HSE06 (partly with r²SCAN force constants) + T-matrix and Boltzmann transport run on 3C-SiC in F-43m, Cl substitutional on C, q = +3, defect density 1×10²⁰ cm⁻³, RTA at 300 K, without phonon-carrier scattering (remark: the same calculation in r2SCAN missed its lab check on dopants that give free carriers; the defect's scattering is probably a little low; may not be converged in the phonon mesh; from a small supercell, whose images affect the defect strongly) finished: phonon frequency f_50 at 50% of the accumulated κ_ph = 2.8 THz, phonon MFP at 50% thermal conductivity accumulation = 1300 nm